{"compound": "Nb₄Ag₂O₁₁", "space_group": "R3c", "method": "r2SCAN shifted to the HSE06 gap", "long-wavelength limit of the optical refractive index n∞": 2.34, "high-frequency relative permittivity": 5.47, "RI at 589 nm": 2.43, "long-wavelength Δn": 0.059, "double refraction for 589 nm light": 0.081, "Abbe number (νd)": 19}
{"compound": "ScNiF₆", "space_group": "R3̄", "method": "r2SCAN+U shifted to the HSE06 gap", "long-wavelength limit of the optical refractive index n∞": 1.59, "high-frequency relative permittivity": 2.52, "RI at 589 nm": 1.62, "long-wavelength Δn": 0.006, "double refraction for 589 nm light": 0.008, "Abbe number (νd)": 20}
{"compound": "C₉H₁₁FN₂O₅", "space_group": "P2₁", "method": "r2SCAN+rVV10 shifted to the HSE06 gap", "long-wavelength limit of the optical refractive index n∞": 1.66, "high-frequency relative permittivity": 2.76, "RI at 589 nm": 1.69, "long-wavelength Δn": 0.269, "double refraction for 589 nm light": 0.305, "Abbe number (νd)": 32}
{"compound": "SnU₃K₂S₈", "space_group": "R3m", "method": "r2SCAN+rVV10 shifted to the HSE06 gap", "long-wavelength limit of the optical refractive index n∞": 2.36, "high-frequency relative permittivity": 5.58, "RI at 589 nm": 2.91, "long-wavelength Δn": 0.463, "double refraction for 589 nm light": 1.108, "photon energy hν at the 1 per micron onset of direct absorption [eV]": 2.33}
{"compound": "InVCl4", "space_group": "C2/c", "method": "r2SCAN+U+rVV10 shifted to the HSE06 gap", "long-wavelength limit of the optical refractive index n∞": 2.15, "high-frequency relative permittivity": 4.64, "RI at 589 nm": 2.11, "long-wavelength Δn": 0.359, "double refraction for 589 nm light": 0.392, "photon energy hν at the 1 per micron onset of direct absorption [eV]": 1.69}
{"compound": "SnHgNa₂Cl₆", "space_group": "R3", "method": "r2SCAN+rVV10 shifted to the HSE06 gap", "long-wavelength limit of the optical refractive index n∞": 1.97, "high-frequency relative permittivity": 3.89, "RI at 589 nm": 2.10, "long-wavelength Δn": 0.001, "double refraction for 589 nm light": 0.008, "Abbe number (νd)": 6.6}
{"compound": "cubic antiperovskite Ca₃SiO", "method": "r2SCAN shifted to the HSE06 gap", "long-wavelength limit of the optical refractive index n∞": 3.81, "high-frequency relative permittivity": 14.5, "RI at 589 nm": 3.21, "photon energy hν at the 1 per micron onset of direct absorption [eV]": 0.46, "theoretical onset–gap separation (E_onset − E_gap) [eV]": 0.00, "photon energy hν at the 10 per micron onset of direct absorption [eV]": 1.11}
{"compound": "C₃H₁₁N₁₁O₃", "space_group": "P1̄", "method": "r2SCAN+rVV10 shifted to the HSE06 gap", "long-wavelength limit of the optical refractive index n∞": 1.70, "high-frequency relative permittivity": 2.87, "RI at 589 nm": 1.73, "long-wavelength Δn": 0.223, "double refraction for 589 nm light": 0.267, "Abbe number (νd)": 25}
{"compound": "MnCa₅Se₆", "space_group": "C2/m", "method": "r2SCAN+rVV10 shifted to the HSE06 gap", "long-wavelength limit of the optical refractive index n∞": 2.29, "high-frequency relative permittivity": 5.26, "RI at 589 nm": 2.40, "long-wavelength Δn": 0.003, "double refraction for 589 nm light": 0.004, "Abbe number (νd)": 16}
{"compound": "MnZnTeSe", "space_group": "R3m", "method": "r2SCAN+rVV10 shifted to the HSE06 gap", "long-wavelength limit of the optical refractive index n∞": 2.55, "high-frequency relative permittivity": 6.50, "RI at 589 nm": 2.76, "long-wavelength Δn": 0.033, "double refraction for 589 nm light": 0.037, "photon energy hν at the 1 per micron onset of direct absorption [eV]": 2.81}
{"compound": "Ni₃Rb₂Se₄", "space_group": "Fmmm", "method": "r2SCAN+rVV10 shifted to the HSE06 gap", "long-wavelength limit of the optical refractive index n∞": 2.57, "high-frequency relative permittivity": 6.61, "RI at 589 nm": 3.01, "long-wavelength Δn": 0.109, "double refraction for 589 nm light": 0.096, "photon energy hν at the 1 per micron onset of direct absorption [eV]": 2.20}
{"compound": "ZrCuLiSeS₂", "space_group": "Cmcm", "method": "r2SCAN shifted to the HSE06 gap", "long-wavelength limit of the optical refractive index n∞": 3.00, "high-frequency relative permittivity": 8.98, "RI at 589 nm": 3.54, "long-wavelength Δn": 0.471, "double refraction for 589 nm light": 1.293, "photon energy hν at the 1 per micron onset of direct absorption [eV]": 0.95}
{"compound": "Mg3AsP", "space_group": "P21/m", "method": "r2SCAN+rVV10 shifted to the HSE06 gap", "long-wavelength limit of the optical refractive index n∞": 2.56, "high-frequency relative permittivity": 6.56, "RI at 589 nm": 2.82, "long-wavelength Δn": 0.044, "double refraction for 589 nm light": 0.066, "photon energy hν at the 1 per micron onset of direct absorption [eV]": 2.59}
{"compound": "Zn2HfF8", "space_group": "C2/m", "method": "r2SCAN shifted to the HSE06 gap", "long-wavelength limit of the optical refractive index n∞": 1.51, "high-frequency relative permittivity": 2.29, "RI at 589 nm": 1.52, "long-wavelength Δn": 0.020, "double refraction for 589 nm light": 0.021, "Abbe number (νd)": 87}
{"compound": "RbKAs2O6", "space_group": "C2/c", "method": "r2SCAN shifted to the HSE06 gap", "long-wavelength limit of the optical refractive index n∞": 1.64, "high-frequency relative permittivity": 2.69, "RI at 589 nm": 1.66, "long-wavelength Δn": 0.069, "double refraction for 589 nm light": 0.071, "Abbe number (νd)": 49}
{"compound": "MoW₂AlO₈", "space_group": "P2/c", "method": "r2SCAN+U shifted to the HSE06 gap", "long-wavelength limit of the optical refractive index n∞": 2.44, "high-frequency relative permittivity": 5.97, "RI at 589 nm": 2.47, "long-wavelength Δn": 0.123, "double refraction for 589 nm light": 0.288, "photon energy hν at the 1 per micron onset of direct absorption [eV]": 1.62}
{"compound": "TaCaO₂N", "space_group": "Pmc2₁", "method": "r2SCAN shifted to the HSE06 gap", "long-wavelength limit of the optical refractive index n∞": 2.40, "high-frequency relative permittivity": 5.75, "RI at 589 nm": 2.54, "long-wavelength Δn": 0.376, "double refraction for 589 nm light": 0.530, "photon energy hν at the 1 per micron onset of direct absorption [eV]": 2.95}
{"compound": "CuCrN₄H₁₂O₄", "space_group": "C2/c", "method": "r2SCAN+rVV10 shifted to the HSE06 gap", "long-wavelength limit of the optical refractive index n∞": 1.82, "high-frequency relative permittivity": 3.30, "RI at 589 nm": 1.87, "long-wavelength Δn": 0.047, "double refraction for 589 nm light": 0.062, "Abbe number (νd)": 20}
{"compound": "CrCaKF₆", "space_group": "P3̄1c", "method": "r2SCAN+U shifted to the HSE06 gap", "long-wavelength limit of the optical refractive index n∞": 1.41, "high-frequency relative permittivity": 1.99, "RI at 589 nm": 1.42, "long-wavelength Δn": 0.023, "double refraction for 589 nm light": 0.023, "Abbe number (νd)": 80}
{"compound": "C₁₆H₁₄N₄O₂", "space_group": "P1̄", "method": "r2SCAN+rVV10 shifted to the HSE06 gap", "long-wavelength limit of the optical refractive index n∞": 1.87, "high-frequency relative permittivity": 3.51, "RI at 589 nm": 2.11, "long-wavelength Δn": 0.412, "double refraction for 589 nm light": 0.594, "photon energy hν at the 1 per micron onset of direct absorption [eV]": 2.16}
{"compound": "AgSbF₆", "space_group": "Ia3̄", "method": "r2SCAN shifted to the HSE06 gap", "long-wavelength limit of the optical refractive index n∞": 1.54, "high-frequency relative permittivity": 2.36, "RI at 589 nm": 1.55, "Abbe number (νd)": 44, "photon energy hν at the 1 per micron onset of direct absorption [eV]": 4.21, "theoretical onset–gap separation (E_onset − E_gap) [eV]": 0.48}
{"compound": "Zr₂CrBa₃O₉", "space_group": "C2/m", "method": "r2SCAN+U shifted to the HSE06 gap", "long-wavelength limit of the optical refractive index n∞": 2.14, "high-frequency relative permittivity": 4.60, "RI at 589 nm": 2.23, "long-wavelength Δn": 0.091, "double refraction for 589 nm light": 0.144, "photon energy hν at the 1 per micron onset of direct absorption [eV]": 2.77}
{"compound": "orthorhombic-I ZrO2", "space_group": "Pbca", "method": "r2SCAN shifted to the HSE06 gap", "long-wavelength limit of the optical refractive index n∞": 2.15, "high-frequency relative permittivity": 4.64, "RI at 589 nm": 2.20, "long-wavelength Δn": 0.059, "double refraction for 589 nm light": 0.064, "Abbe number (νd)": 40, "experiment": "ZrO2 (baddeleyite, P21/c): size of the birefringence = 0.07 (greatest minus least index); ZrO2 (phase not stated): refractive index = 2.1 (at 633 nm), electronic permittivity = 4.8 (from refractive index squared)"}
{"compound": "CdBa₃Ge₂O₈", "space_group": "P3̄m1", "method": "r2SCAN shifted to the HSE06 gap", "long-wavelength limit of the optical refractive index n∞": 1.85, "high-frequency relative permittivity": 3.43, "RI at 589 nm": 1.88, "long-wavelength Δn": 0.064, "double refraction for 589 nm light": 0.068, "Abbe number (νd)": 42}
{"compound": "Ca2CrO3(PO4)", "space_group": "Cm", "method": "r2SCAN+U shifted to the HSE06 gap", "long-wavelength limit of the optical refractive index n∞": 1.79, "high-frequency relative permittivity": 3.19, "RI at 589 nm": 1.83, "long-wavelength Δn": 0.069, "double refraction for 589 nm light": 0.080, "photon energy hν at the 1 per micron onset of direct absorption [eV]": 2.53}
{"compound": "LiKCsI₃", "space_group": "Cmcm", "method": "r2SCAN+rVV10 shifted to the HSE06 gap", "long-wavelength limit of the optical refractive index n∞": 1.76, "high-frequency relative permittivity": 3.10, "RI at 589 nm": 1.80, "long-wavelength Δn": 0.004, "double refraction for 589 nm light": 0.004, "Abbe number (νd)": 27}
{"compound": "C₂H₁₀CdCl₄N₂", "space_group": "P2₁/c", "method": "r2SCAN+rVV10 shifted to the HSE06 gap", "long-wavelength limit of the optical refractive index n∞": 1.71, "high-frequency relative permittivity": 2.91, "RI at 589 nm": 1.73, "long-wavelength Δn": 0.019, "double refraction for 589 nm light": 0.020, "Abbe number (νd)": 42}
{"compound": "Rb2NaInF6", "space_group": "Fm-3m", "method": "r2SCAN shifted to the HSE06 gap", "long-wavelength limit of the optical refractive index n∞": 1.44, "high-frequency relative permittivity": 2.09, "RI at 589 nm": 1.45, "Abbe number (νd)": 95, "photon energy hν at the 1 per micron onset of direct absorption [eV]": 8.06, "theoretical onset–gap separation (E_onset − E_gap) [eV]": 0.28}
{"compound": "Bi2ZnZrO6", "space_group": "R3", "method": "r2SCAN shifted to the HSE06 gap", "long-wavelength limit of the optical refractive index n∞": 2.29, "high-frequency relative permittivity": 5.25, "RI at 589 nm": 2.37, "long-wavelength Δn": 0.063, "double refraction for 589 nm light": 0.077, "Abbe number (νd)": 22}
{"compound": "NaAsTeO₆", "space_group": "P3̄1c", "method": "r2SCAN shifted to the HSE06 gap", "long-wavelength limit of the optical refractive index n∞": 1.79, "high-frequency relative permittivity": 3.19, "RI at 589 nm": 1.81, "long-wavelength Δn": 0.097, "double refraction for 589 nm light": 0.104, "Abbe number (νd)": 45}
{"compound": "CdGaAsS", "space_group": "R3m", "method": "r2SCAN shifted to the HSE06 gap", "long-wavelength limit of the optical refractive index n∞": 2.81, "high-frequency relative permittivity": 7.90, "RI at 589 nm": 3.15, "long-wavelength Δn": 0.120, "double refraction for 589 nm light": 0.138, "photon energy hν at the 1 per micron onset of direct absorption [eV]": 1.45}
{"compound": "PmSmTb2N4", "space_group": "P2/m", "method": "r2SCAN shifted to the HSE06 gap", "long-wavelength limit of the optical refractive index n∞": 3.43, "high-frequency relative permittivity": 11.7, "RI at 589 nm": 2.78, "long-wavelength Δn": 0.017, "double refraction for 589 nm light": 0.008, "photon energy hν at the 1 per micron onset of direct absorption [eV]": 0.86}